DFT results

According to r²SCAN+rVV10, LiCu5Be(BF4)F12 in P-1 has a mean atomic volume of 11 Å³ per atom.
At the r²SCAN level, NbWO5(OH) in P1 shows a mean atomic volume of 13 Å³ per atom.
At the r²SCAN level, SrZnSi (strontium zinc silicide) in P63/mmc shows a ħω_p (r²SCAN) of 1.74 eV, a ρ(300 K) for 8 nm × 8 nm wire from r2SCAN of 111.9 μΩ cm, a ρ_ph(77 K) from Ziman's formula with r2SCAN of 10.59 μΩ cm, a relative temperature coefficient of the electron-phonon resistivity, d(ln ρ)/dT, at room temperature of 0.37 % per K, a Drude mean free time of electrons at room temperature from the r2SCAN functional of 21.3 fs and a ρ_max/ρ_min over crystal directions in r2SCAN of 4.27.
At the GGA-PBEsol level, the La-Sc-Ru compound La2ScRu in Pnma shows a magnetic moment per atom of 0.0 Bohr magnetons per atom.
According to r²SCAN+rVV10, Sn3Se2Br2 in C2/m has an ε_s of 146.
According to r²SCAN, Li3GaSiO5 in Pna21 has a mass density of 3.26 g/cm³, a decomposition energy (negative if stable) of -8 meV per atom and a crystal binding energy relative to isolated atoms of 5.18 eV/atom.
At the r²SCAN level, PbLuCuSe2S in Pnma shows an E_f of -1.2 eV/atom.
At the r²SCAN level, LaZrTaO6 in P321 shows a mass density of 6.80 g/cm³, a decomposition energy (negative if stable) of 27 meV per atom and a crystal binding energy relative to isolated atoms of 7.41 eV/atom.
At the optB86b-vdW level, LaYSe4 (lanthanum yttrium selenide) in P4mm shows an E_f of -1.7 eV/atom.
At the GGA-PBEsol level, the Ba-Sr compound BaSr3 in Pm-3m shows a magnetic moment per atom of 0.0 Bohr magnetons per atom.
According to GGA-PBEsol, MgRh6BeP3 (magnesium rhodium beryllium phosphide) in P-6m2 has a logarithmically averaged phonon energy ħω_log of 17.3 meV and an electron–phonon coupling constant times mean square phonon energy of 184 meV².
At the r²SCAN level, Nd2TiO5 (neodymium titanium oxide) in Pnma shows a high-frequency dielectric constant of 4.21, a frequency of the lowest-lying optical mode of 64 cm-1, a frequency of the highest optical mode at the Γ point (LO–TO splitting included) of 868 cm-1, a largest principal refractive index of 2.07 and a max. principal BEC of Ti of 5.14 e.
According to r²SCAN+rVV10, GaSe in C2/m has an effective hole mass m_h* along the direction of largest mass of 4.80 mₑ, a splitting between the top two valence bands at the VBM of 0.26 eV, a minimum energy separation to the next conduction band for states near the CBM of 0.42 eV, a minimum splitting between the top two valence bands near the VBM of 0.09 eV and a mean in-plane effective mass of holes m_h* of 1.48 mₑ. When GaSe (phase not stated) is measured, the hole mass is 0.5 m_e (density-of-states, approximate value, p-type, Hall constant).
At the r²SCAN level, Ca2MnH6 (calcium manganese hydride) in Fm-3m shows a maximum magnetic moment on an individual atom of 0.77 Bohr magnetons, a magnetization of 0.00 T and an energy by which FM order is favored over the best competing order of -2 meV per magnetic atom.
At the r²SCAN level, CuMg2TaO5 (copper magnesium tantalum oxide) in P1 shows an E_f of -2.6 eV/atom.
According to r²SCAN, ThRe2SiC in Cmcm has an E_f of -0.5 eV/atom.